a-SiO2 (4.1 OH/nm²), reaction O-[C3H9Si]* + Ru(EtCp)2 → O-Ru(EtCp)* + [C3H9Si]EtCp (Ru(EtCp)2 = bis(ethylcyclopentadienyl)ruthenium) at a full inhibitor layer of (dimethylamino)trimethylsilane (bound by SiMe3(NMe2) + H* → SiC3H9* + C2H7N; 2.8 per nm²), less one molecule per cell,, 1.45 nm² supercell, gas pressure 10 Pa by transition-state theory on ωB97M-V//r²SCAN+rVV10 (remark: not checked against measurements; a higher saddle may lie on the way; from a constrained structure, not a true saddle; one patch of a glass that a learned potential made; the slab has a lower form; with estimated vibrations) => log10 of the rate constant from the adsorbed state in s⁻¹ at 250 °C -27.5
Ru(0001) surface covered by disordered RuO2 with 3.8 OH/nm² (Ru native-oxide model), reaction O-H* + HfCl4 → O-HfCl3* + HCl at a full inhibitor layer of acetylacetone (enol) (bound by Hacac + OH* → C5H7O2* + H2O; 2.5 per nm²), 1.57 nm² supercell, gas pressure 10 Pa by transition-state theory on r²SCAN+rVV10 (remark: not checked against measurements; from a constrained structure, not a true saddle; one patch of a glass that a learned potential made; the true top may be higher; with estimated vibrations) => Arrhenius activation energy of the reaction from the adsorbed state at 250 °C 0.72 eV, log10(ν / s⁻¹) of the reaction out of the adsorbed state at 250 °C 13.1, log10 of the rate constant from the adsorbed state in s⁻¹ at 250 °C 6.2, log10 γ (γ = reaction probability per collision) at 250 °C 0.0
the gas-phase dissociative electron attachment e⁻ + Mo(NtBu)(OH) → Mo(NtBu) + OH⁻ by B2GP-PLYP-D3(BJ)//ωB97X-D3(BJ) (remark: not checked against measurements; a ground state's spin is unsure; spin-contaminated) => reaction threshold energy from thermochemistry at 0 K 3.38 eV
amorphous In-Ga-Zn oxide (In:Ga:Zn = 5:1:6), Zn atom (bonded to 4 O; 3.56 Å from the defect) at interstitial H (charge -1; as a hydroxyl; nearest metals Zn at 2.4 Å, Zn at 2.5 Å, In at 2.7 Å, Zn at 2.9 Å and Zn at 3.3 Å) by r2SCAN (remark: not checked against measurements; a learned potential made the glass; it may ionize in a larger cell; metals trap two of the electrons, and in HSE06 such forms are almost never as stable as charge +1; without the cell's charged background, about 0.2 eV higher per unit of positive charge; with the core hole its sign may differ) => initial-state Zn 1s core-level shift (CLS) from the mean Zn binding energy in the defect-free film 0.30 eV, initial-state zinc 1s core-electron binding energy minus that of the same atom without the defect 0.23 eV